Crystal  Space group  System  Functional  Remark  Result
ordered Ga0.25Al0.75P  P-43m, cubic  Mg in an interstitial position, ordered phase of the alloy  r2SCAN with HSE06 band edges  a lower state may be missing  0–0 transition energy for hole capture starting from charge state 0 1.58 eV; relaxation energy for hole capture in charge state 0 0.72 eV; emission FWHM at room temperature for hole capture in charge state 0 0.47 eV
RhSi  Pnma, orthorhombic  Ti diffusion by exchange with a vacancy, at a Rh lattice site with a paired Rh vacancy, cell axes ordered b < a < c  optB86b-vdW on r2SCAN geometries  not checked against measurements  vacancy–solute binding energy, positive for attraction 0.29 eV
amorphous oxide with a metal composition of In:Ga:Zn = 5:1:3  -  Ga atom (bonded to 5 O; to 4 O without the defect; 3.44 Å from the defect) at an O vacancy (charge +2; the missing O was bonded to 2 In and 2 Zn; nearest metals Zn at 1.8 Å, Zn at 2.0 Å, In at 2.4 Å, In at 2.4 Å and Ga at 3.1 Å)  LAK on r2SCAN geometries  such values missed their lab check; a learned potential made the glass; includes a lasting rearrangement of the glass  ⁷¹Ga quadrupole coupling constant (C_Q) 12.8 MHz
a single Ga adatom on monolayer WS2  -  -  transition-state theory on rev-vdW-DF2 with r2SCAN+rVV10's prefactor  the same calculation in r2SCAN+rVV10 missed its lab check on barriers  k_hop per path along the easiest direction (T = 25 °C) 2.5e+10 s⁻¹; k_hop per path along the easiest direction (T = 100 °C) 5.7e+10 s⁻¹
iridium interstitial in amorphous GeSe2  -  in the 0 charge state, mean over the most stable site of each cell  r2SCAN meta-GGA  not checked against measurements; a learned potential made the glass; the guest binds to a flaw of the glass in some cells  E_sol (ref. bulk Ir) -0.51 eV; solution energy (atomic Ir reference) -7.61 eV
the reaction Si3H8* → SiH3SiHSiH3* + H* on Si-terminated tetragonal WSi2(112) precovered with 14.5 Si per nm²  -  1.24 nm² cell  optB88-vdW//rev-vdW-DF2  not checked against measurements; the surface itself rearranges; the layer rearranges into a lower form than its reference; an adsorbed state may be short-lived; the search may have missed a lower arrangement of the layer  reaction energy relative to isolated adsorbed species, without coadsorbate interactions -1.35 eV
HCO* dissociation to CH* + O* over Si-precovered, Si-terminated Mo3Si(110) (17.7 adatoms/nm²)  -  simulation cell of 1.35 nm² in the surface plane  optB88-vdW//rev-vdW-DF2  not checked against measurements; the surface itself rearranges; an adsorbed state may be short-lived; the search may have missed a lower arrangement of the layer  reaction energy relative to isolated adsorbed species, without coadsorbate interactions -1.87 eV
(0001)-oriented β-Si3N4 with 6.0 NH2 and 6.0 NH surface species per nm²  -  band of the symmetric C-H stretch of CH2 bonded to two C (mixed with the C-H stretch of CH2 bonded to two C; one mode per cell) at the reacting site after the step Ru(chd)(CO)3 → Ru(chd)(CO)2* + CO (chd = 1,3-cyclohexadiene), lateral cell size 1.5 nm²  r2SCAN+rVV10  the product may have lower forms  average bond length for the stretching mode 1.100 Å; bond-projected interatomic force constant in Cartesian coordinates 27.8 eV/Å²
the reaction 1/2 [RhCl(CO)2]2(g) + 1/2 HCOOH(g) → Rh(s) + 1/2 CO2(g) + 2 CO(g) + HCl(g)  -  -  optB88-vdW//rev-vdW-DF2  this method missed its lab check, putting depositions too far uphill  reaction Gibbs energy at 200 °C with all gaseous species at partial pressures of 1 bar -0.15 eV; reaction Gibbs energy at 300 °C with all gaseous species at partial pressures of 1 bar -0.49 eV
amorphous SiO2 surface with 4.1 OH groups per nm²  -  band of the antisymmetric deformation of CH3 bonded to O (6 modes per cell) at the reacting site before the step O-H* + O-Hf(OMe)3* → (O)2Hf(OMe)2* + MeOH (earlier: Hf(OMe)4 monomer binds at O-H and loses OMe as MeOH), lateral cell size 1.5 nm²  rev-vdW-DF2  not checked against measurements; one small patch, and a learned potential made the glass  surface-normal component of the infrared intensity per cell 3.7 km/mol
NH3-assisted reaction of H2O with Si(SiH3)2F-H (Si cluster model) that breaks the Si–H bond in aqueous solution  -  3 extra explicit H2O, [etchant] = 1 M, associative pathway  ωB97M-V/SMD//B3LYP-D4  this method missed its lab check  G_rel of the reactant complex (RC) at 25 °C, with the infinitely separated reactants set to zero 20.6 kJ/mol; ΔG‡(TS1) vs. separated reactants (Si–O formation + H transfer, 25 °C) 26.6 kJ/mol; free energy ΔG of the reaction intermediate referenced to infinitely separated reactants (adduct, 25 °C) 14.4 kJ/mol; free energy of the Si–H cleavage/H-transfer transition state TS2 at 25 °C relative to the reactants at infinite separation 55.0 kJ/mol; Gibbs free energy of the product complex relative to the separated reactants at 25 °C -62.6 kJ/mol
reaction Ru(C6H6)(chd)* → Ru(C6H6)* + chd* on Ru(0001) precovered with 3.8 NH per nm²  -  1.59 nm² cell, chd: 1,3-cyclohexadiene  rev-vdW-DF2  this method missed its lab check on clean surfaces' barriers; only an estimate, as no saddle converged  activation energy (Ea) relative to the adsorbed reactant state 4.14 eV; saddle-point energy with respect to the gaseous reactant 3.01 eV
wurtzite AlN  -  pair made of an Al-site vacancy and Be substituting for Al, charge -1, spin 3/2, about Cs symmetry, nucleus: Al with 4 N at 1.87 to 1.91 Å, 1.87 Å from the atom with the most spin, mean of 2 alike  DD-PBE0 on HSE06 geometries  a state with opposed spins is lower; the ground state is unsure  Voronoi spin population of the atom 0.001 electrons
zinc-blende GaP  F-43m  N on P's site next to a vacancy of P, charge +3, Cs symmetry, local vibrational mode: the highest of 3, mainly a stretch of Ga-N  r2SCAN meta-GGA  -  harmonic ¹⁴N → ¹⁵N isotope shift for the defect N atom -17.3 1/cm
Ir  Fm-3m, cubic  solute Mn on the (111) surface, vicinal (332) face without reconstruction, 12.5 Å terraces separated by close-packed B ledges (triangular microfacets), one Mn solute per 8.1 Å of ledge, replacing an outermost-layer Ir atom at the centre of the terrace  DFT (PBEsol)  converged only to about 0.04 eV  change in work function (Φ − Φ_clean) 0.10 eV
amorphous gallium zinc oxide with an atomic Ga:Zn ratio of 1:1  -  Ga atom (bonded to 4 O; 3.60 Å from the defect) at an O vacancy holding one H (charge +1; as H on metal; the missing O was bonded to 2 Ga and 1 Zn; nearest metals Ga at 1.8 Å, Zn at 2.0 Å, Ga at 3.1 Å, Ga at 3.5 Å and Zn at 3.6 Å)  LAK on r2SCAN geometries  such values missed their lab check; a learned potential made the glass  ⁷¹Ga quadrupole coupling constant (C_Q) 26.2 MHz
Ge(100)(2×1)-H (one H atop each dimer atom) with 6.3 F per nm² substituted for H  -  reaction H(surface) + HF(g) → F(surface) + H2(g), lateral cell area of 1.28 nm²  rev-vdW-DF2//r2SCAN+rVV10  r2SCAN+rVV10 missed its lab check on metals  coverage-averaged reaction energy, 0 → this coverage -0.28 eV; mean ΔE_rxn from 4.7 nm⁻² up to this coverage -0.17 eV
single Cu adatom on the Mo(211) surface  -  -  transition-state theory on PBEsol with r2SCAN+rVV10's prefactor  the same calculation in r2SCAN+rVV10 missed its lab check on barriers; the prefactor is assumed, and may be tenfold off  rate constant kex(25 °C) per path for exchange with a surface atom 2.5e-16 s⁻¹; rate constant kex(100 °C) per path for exchange with a surface atom 1.1e-10 s⁻¹; rate constant kex(250 °C) per path for exchange with a surface atom 0.00027 s⁻¹; rate constant kex(400 °C) per path for exchange with a surface atom 0.97 s⁻¹
hydroxylated bixbyite Y2O3(111) surface with 3.1 bridging OH/nm²  -  band of the bend of OH bonded to three Y (the higher in wavenumber of 2 such; one mode per cell) at the reacting site after the step O-H* + MoO2Cl2 → O-MoO2Cl* + HCl, lateral cell size 1.9 nm²  DFT (PBEsol)  such values missed their lab check in r2SCAN+rVV10; the product may have lower forms  ω_harm 618 1/cm
the reaction AlH(CH3)2* → AlH(CH3)* + CH3* on Al/Rh-terminated RhAl(110) precovered with 15.8 Rh per nm²  -  1.01 nm² cell  harmonic transition-state theory on RPBE//rev-vdW-DF2  a bond is so stretched that an adsorbate may be little more than its pieces; a pose with a barely broken bond is lower; an adsorbed state may be short-lived; the barrier may be far too high, as the top wasn't joined to the reactant; no saddle, as the path falls straight to the products  300 °C reverse rate constant per site at unit coverages, log10(k/s⁻¹) 6.5
monoclinic HfO2(010) between TiN(001) electrodes with 7.5 more O per nm²  -  Hf atom (bonded to 7 O at 2.01 to 2.30 Å; 3.1 Å from the defect's centre; 3.1 Å into the monoclinic HfO2(010) from the electrode's outer plane) at interstitial H (2.1 Å into the monoclinic HfO2(010) from the electrode's outer plane) in a stack  r2SCAN ΔSCF  atoms' shifts narrowly missed their lab check; one small model of the interface; the frozen core made Hf's shifts 21% too large in test molecules  Hf 4f core-level shift relative to the same atom in the defect-free structure 0.35 eV
SiH2I2/IrSi(011) (b < a < c setting, Si-terminated) with 5.1 F/nm² preadsorbed  -  simulation cell of 1.57 nm² in the surface plane  r2SCAN+rVV10//rev-vdW-DF2  the same calculation in rev-vdW-DF2 missed its lab check on clean surfaces; it may split as it lands  E_ads (negative if bound) -0.99 eV
α-AlF3(01-12) at its sixfold site  -  reaction Al* + 3 F* + 2 N2H4(g) → Al vacancy + AlF3(N2H4)2(g) at a top Al atom (originally bonded to 6 F), 1.92 nm² cell  HSE06-D3(BJ)//r2SCAN+rVV10  not checked against measurements  overall reaction energy per atom removed 2.49 eV
pristine (001) facet of m-HfO2  -  O atom (bonded to 2 H, and to 2 Hf of the surface; donating an H bond to O) of intact adsorbed H2O, at a coverage of 0.95/nm²  r2SCAN ΔSCF on r2SCAN+rVV10 geometries  its lab check passed, but had no case like this; the surface is metastable, as it has a lower form; at best metastable, as a reacted form is lower  O 1s core-level binding energy (CLBE, from the surface's pre-adsorption vacuum level, aligned to one measured peak) 539.93 eV; ΔEB(O 1s) relative to the substrate line 3.88 eV; initial-state O 1s chemical shift referenced to the substrate signal 2.26 eV; final-state component of the O 1s CLS (referenced to the substrate line) 1.62 eV
zinc-blende Si0.5Ge0.5  -  pair made of Ga substituting for Si and Ga substituting for Si, an ordered alloy, charge -1, spin 1/2, about C2v symmetry, nucleus: Ga with 4 Ge at 2.42 to 2.45 Å, part of the defect, 2.44 Å from the atom with the most spin, mean of 2 alike  HSE06 hybrid DFT  the cell is far too small for this state; the isotropic part lacks core polarization  smallest-magnitude principal value of the ⁶⁹Ga hyperfine tensor 15.9 MHz; ⁶⁹Ga A-tensor eigenvalue of intermediate magnitude -44.3 MHz; ⁶⁹Ga principal hyperfine coupling constant (largest in magnitude) -45.4 MHz
bilayer of HfSSe (S-Hf-Se from the bottom) with its upper layer shifted 1/6 of the cell's long diagonal from AbC CbA stacking  -  sites lettered from the bottom, anions in capitals, AbC AcB is at 1/3  r2SCAN+rVV10  not checked against measurements  stacking energy ΔE_stack relative to the AbC AcB registry 37.55 meV per unit cell; interlayer distance between facing atomic planes 3.444 Å; electrostatic potential jump from the vacuum below to the vacuum above -99.6 mV
amorphous oxide with a metal composition of In:Ga:Zn = 1:2:1  -  O atom (neighbours Ga at 1.87 Å (which has 5 O), Zn at 1.91 Å (5 O), In at 2.15 Å (4 O); 2.62 Å from the defect) at an O vacancy holding one H (charge 0; as H on metal; the missing O was bonded to 2 In and 1 Ga; nearest metals Ga at 2.0 Å, In at 2.1 Å, In at 2.2 Å, In at 3.2 Å and Zn at 3.3 Å)  r2SCAN meta-GGA  not checked against measurements; a learned potential made the glass; it may ionize in a larger cell; this form is never the stable one in HSE06  oxygen-17 isotropic hyperfine coupling (HFC) -24.3 MHz; ¹⁷O hyperfine tensor eigenvalue closest to zero -19.4 MHz; ¹⁷O hyperfine principal value (intermediate in magnitude) -19.7 MHz; oxygen-17 principal hyperfine parameter A of largest magnitude -33.9 MHz
hexagonal La2O3  P-3m1  vanadium (V, which isn't a vacancy) on La's site, charge +1, spin 1/2, about Cs symmetry, nucleus: La with 7 O at 2.36 to 2.64 Å, 4.0 Å from the atom with the most spin, mean of 2 alike  DD-PBE0 on HSE06 geometries  -  Voronoi spin population of the atom 0.000 electrons
elementary step AlH(CH3)2* → AlH(CH3)* + CH3* on Al3Sc(111) (Al/Sc termination) precovered with 4.3 N(CH3)2 per nm²  -  simulation cell of 1.16 nm² in the surface plane  harmonic transition-state theory on RPBE//rev-vdW-DF2  the layer rearranges into a higher form than its reference, and a lower one may exist; the barrier may be far too high, as the path may not begin at the reactant's lowest pose; the surface itself rearranges  300 °C reverse rate constant per site at unit coverages, log10(k/s⁻¹) -4.6
anatase TiO2(101) fluorinated to 5.2 terminal and 5.2 bridging F per nm²  -  surface Ti atom (bonded to F and 4 O, and to O of the adsorbate; 1.8 Å below the adsorbate-free surface's top heavy atom) beside reacted MoO2Cl2 (turned into Cl2FMoO2 (with F from the slab, on F and Ti)), at a coverage of 0.86/nm²  r2SCAN ΔSCF on r2SCAN+rVV10 geometries  its lab check passed, but had no case like this; other products may be lower; less sure, as electrons probably drifted into a level that the hole pulls down; less sure for a transition metal in a compound  ΔEB(Ti 2p3/2) relative to the substrate line 0.26 eV; final-state component of the Ti 2p3/2 CLS (referenced to the substrate line) 0.18 eV
(0001)-oriented wurtzite Al0.67Sc0.33N between short-circuited titanium-terminated TiN(111) electrodes  -  8-cation-plane film with zigzag chains of the minority cation, rock-salt TiN strained to the film lattice, abrupt single-domain model, top interface with Nb substituted for the electrode's first-plane metal, P directed toward it  TASK on r2SCAN+rVV10 geometries  not checked against measurements; the electrode is strained by up to 5.6%  n-type barrier-height shift at the top interface compared with the unmodified one -0.14 eV
amorphous In-Zn oxide (In:Zn = 5:1)  -  In atom (bonded to 6 O at 2.08 to 2.29 Å), defect-free, quenched sample 6  r2SCAN with semicore states  such values missed their lab check, which had only other elements; a learned potential made the glass  ¹¹⁵In quadrupolar coupling constant C_Q -237 MHz